Calculated properties

Ag2V3S6Te (10-10) (P-62m) (film 4.7 angstroms in thickness) was studied in DFT-LDA (remark: doubtful: it includes the strain energy of another functional's geometry), where its surface energy σ equals 1.29 J/m².
A (101) slab of Ta2W3 intermetallic (P4/mmm) (film 12.5 angstroms in thickness) was studied in DFT (PBEsol), where its surface energy σ equals 3.91 J/m².
Within BEEF-vdW, a (100) slab of Nb2Ir2In intermetallic (P4/mbm) (film 11.5 angstroms in thickness) is found to have a surface energy σ of 2.21 J/m².
The (11-20) surface of In2Al2P3As (P3m1) (4.0 Å film) was studied in HSE06 hybrid DFT, where its surface energy σ equals 0.57 J/m².
A (100) slab of strontium manganese rhodium germanide SrMnRhGe2 (I-4m2) (film 6.2 angstroms in thickness) was studied in SevenNet-l3i5 (machine-learned potential), where its surface energy σ equals 0.94 J/m².
Within DFT (PBEsol), ordered CdS0.6Se0.2Te0.2 (010) (Imm2) (film 6.4 angstroms in thickness) is found to have a surface energy σ of 0.38 J/m².
Cs3Ag2Cl3Br2 (100) (I4/mmm) (film 7.7 angstroms in thickness) was studied in DFT-LDA (remark: doubtful: it includes the strain energy of another functional's geometry), where its surface energy σ equals 0.25 J/m².
Within r2SCAN meta-GGA, BaCaCdAsBi (100) (Cmc21) (film 6.8 angstroms in thickness) is found to have a surface energy σ of 0.70 J/m².
A (010) slab of lithium osmium oxide Li3OsO4 (C2/m) (film 7.2 angstroms in thickness) was studied in N12 (remark: not the ground state; doubtful: it includes the strain energy of another functional's geometry), where its surface energy σ equals 1.00 J/m².
Within r2SCAN meta-GGA, 2H-Ag (10-11) (film 4.4 angstroms in thickness) is found to have a surface energy σ of 0.97 J/m². Experimentally, Ag (Fm-3m) has a mean surface energy of 1.14 J/m² (crystal-vapor).
Within HSE06 hybrid DFT, a (100) slab of Au5Ag4In2 intermetallic (Pbam) (film 10.5 angstroms in thickness) (remark: doubtful: it includes the strain energy of another functional's geometry) is found to have a surface energy σ of 0.81 J/m².
The (110) surface of TiFe2Rh (F-43m) (6.2 Å film) was studied in SCAN+rVV10 (remark: doubtful: it includes the strain energy of another functional's geometry), where its surface energy σ equals 2.58 J/m².
A (101) slab of Lu2Cu2In intermetallic (P4/mbm) (film 9.8 angstroms in thickness) was studied in MACE-MPA-0 (machine-learned potential), where its surface energy σ equals 1.13 J/m².
ordered Ga0.8Al0.2P0.6As0.4 (11-20) (R3m) (film 7.8 angstroms in thickness) was studied in r2SCAN meta-GGA, where its surface energy σ equals 0.83 J/m².
Within r2SCAN+SOC, a (100) slab of lanthanum copper phosphide LaCu2P2 (P4/nmm) (film 8.4 angstroms in thickness) (remark: doubtful: it includes the strain energy of another functional's geometry) is found to have a surface energy σ of 0.83 J/m².
Within HSEsol, a (10-10) slab of SrIn5 intermetallic (P6/mmm) (film 9.0 angstroms in thickness) (remark: doubtful: it includes the strain energy of another functional's geometry) is found to have a surface energy σ of 0.65 J/m².
A (100) slab of Mg7InSn2 intermetallic (I4/mmm) (film 9.6 angstroms in thickness) was studied in DFT (PBEsol), where its surface energy σ equals 0.63 J/m².
A (11-20) slab of sodium oxide NaO (P63/mmc) (film 3.7 angstroms in thickness) was studied in DFT (PBEsol), where its surface energy σ equals 0.59 J/m².
Within SevenNet-0 (machine-learned potential), a (110) slab of Ba2SrMg intermetallic (P4/mmm) (film 15.3 angstroms in thickness) is found to have a surface energy σ of 0.14 J/m².
Within HSE06 hybrid DFT, double perovskite La2FeCoO6 (11-20) (R-3) (film 10.9 angstroms in thickness) is found to have a surface energy σ of 1.06 J/m².
Within r2SCAN meta-GGA, the (100) surface of MoPt3 (I4/mmm) (7.7 Å film) is found to have a surface energy σ of 2.43 J/m².
Within SevenNet-l3i5 (machine-learned potential), a (001) slab of MoCo2 intermetallic (Cmcm) (film 4.1 angstroms in thickness) is found to have a surface energy σ of 2.55 J/m².
A (100) slab of Ti2PtAl3 intermetallic (Cmmm) (film 9.5 angstroms in thickness) was studied in rMS-RPBEl (remark: doubtful: it includes the strain energy of another functional's geometry), where its surface energy σ equals 1.95 J/m².
Within HSE06 hybrid DFT, the (010) surface of Sc2In2GaN5 (Immm) (9.1 Å film) is found to have a surface energy σ of 0.96 J/m².